DFT results

Task: estimate the AMSET in r2SCAN with spin-orbit coupling result for TlHoS2 (R-3m) (temperature: 300, carriers: holes, doping: 19).
Answer: mobility of holes at 300 K by AMSET 47 cm²/(V s), Seebeck coefficient with 10¹⁹ holes per cm³ at 300 K by AMSET 177 μV/K and peak power factor with holes at 300 K by AMSET 5.8 μW/(cm K²)